First-principles data

Calculations on cubic ClNaO3 with r²SCAN yield an average Bader volume per Na atom of 8.8 Å³, an average Bader volume per Cl atom of 10.9 Å³ and an average Bader volume per O atom of 16.7 Å³.